CN<sub>4</sub>Ti<sub>8</sub> (P-4m2), Nb<sub>Ti</sub> center (site 4 of 4), 1 in 16 by SCAN+rVV10 (remark: doubtful: it includes the strain energy of another functional's geometry) → substitutional energy 0.7 eV
Ni2GeO4 (Fd-3m), Rh substituting for Ni, 1 in 8 by GAM (remark: doubtful: it includes the strain energy of another functional's geometry) → substitutional energy 1.5 eV